{"formula": "tetragonal silver indium disulfide", "case": "vanadium substituting for In, 1 of 10 replaced", "xc": "r2SCAN+rVV10", "energy of substitution [eV]": -0.48}
{"formula": "ZrTa2", "sg": "P63/mmc", "case": "(10-10) surface, 9.6 Å film", "xc": "DFT-r2SCAN", "γ_surf [J m⁻²]": 2.08}
{"formula": "Ba3Po4Sr", "sg": "No. 221", "xc": "WC", "remark": "doubtful: it includes the strain energy of another functional's geometry", "mixing energy relative to BaPo and SrPo in the Fm-3m structure [meV per atom]": 12.91}
{"formula": "Cs3H5Pt", "sg": "No. 127", "case": "Au(Pt), 1 of 4 replaced", "xc": "DFT-PBEsol", "energy of substitution [eV]": 1.91}
{"formula": "HfPt2Se8Sn", "sg": "No. 10", "case": "Rh(Pt) (site 2 of 2), 1 of 4 replaced", "xc": "DFT-HSE06", "calculated widest band gap in the vicinity of the Fermi level [eV]": 0.642, "calculated HOMO-LUMO energy gap ΔE_HL [eV]": 0.000}
{"formula": "indium sulphide", "sg": "No. 36", "xc": "r2SCAN+D3(BJ)-ATM", "CBM effective mass [m_0]": 0.18}
{"formula": "1T-TiTe2", "sg": "P-3m1", "case": "Ta substituting for Ti, 1 in 9", "xc": "r2SCAN+D3(BJ)", "unit cell dimension a [angstrom]": 3.766, "unit cell dimension c [angstrom]": 6.617, "⟨d⟩ from the doped site to its 6 NNs [angstrom]": 2.783, "relative variation of the volume per atom [%]": 0.284}
{"formula": "Sr2ZnGeN", "sg": "P21/m", "case": "(010) surface, 3.8 Å film", "xc": "DFT-r2SCAN", "γ_surf [J m⁻²]": 0.70}